DFT results

compound	space group	system	method	volume per atom [Å³ per atom]
Zr₂YNaO₆	Amm2, no. 38	Amm2 starting geometry	DFT-PBE	14.3